Simulation summary

| compound | symmetry | functional | colour CIELAB (L*) | colour CIELAB (a*) | colour CIELAB (b*) | colour CIELAB (C*) |
|---|---|---|---|---|---|---|
| Sn$_2$Al$_3$NiCa$_3$ | P-62m | r²SCAN | 79 | 1 | 8 | 8 |
| Sc2Ru3Ga2 | C2/m | r²SCAN | 78 | 2 | 5 | 5 |
| Hf2Ni2Ga | P4/mbm | r²SCAN | 77 | 0.00 | 1 | 1 |
| cubic Ti$_2$C | - | r²SCAN | 76 | 1 | 19 | 19 |
| MnAuZn4 | P6/mmm | r²SCAN | 83 | -2 | -1 | 3 |
| RhMg$_2$ | I4/mmm | r²SCAN | 80 | -1 | 16 | 16 |
| CaPdPtGa5 | Imm2 | r²SCAN | 85 | 0.00 | 5 | 5 |
| ω-Ti | - | r²SCAN | 81 | -1 | 3 | 3 |
| CrB-type SrGe | - | r²SCAN | 71 | -6 | 0.00 | 6 |
| HfZr2Ru5B2 | P4/mbm | r²SCAN | 77 | -1 | -4 | 4 |
| TiTa3Cr8 | P3m1 | r²SCAN | 83 | -1 | -2 | 2 |
| Ga$_3$ZnBa$_2$ | Fmmm | r²SCAN | 67 | 20 | -5 | 21 |
| PaNaSe$_2$ | R-3m | r2SCAN+rVV10 | 47 | 22 | -5 | 22 |
| NiSrSb | C2/m | r2SCAN+rVV10 | 69 | 1 | 7 | 7 |
| RuTiP | Pnma | r²SCAN | 78 | -1 | 3 | 3 |
| CaPt4Ge12 | Im-3 | r²SCAN | 73 | 3 | -5 | 6 |